DFT results

compound & space group & case & method & density of states N(E) averaged over approximately EF ± 0.4 eV [states/eV per atom] \\
\hline
Zr₂CN & P4/mmm & 1 + 1 superlattice & DFT-HSE06 & 0.197 \\